Simulation summary

SrCaZnAl (space group F4̄3m) / r²SCAN / mean Bader charge (Sr): 1.23 e / mean Bader charge (Ca): 1.31 e / mean Bader charge (Zn): -1.02 e / mean Bader charge (Al): -1.51 e
Na₃Y₂USe₆ (space group C2/m) / r2SCAN+rVV10 / net moment: 0.25 μB per atom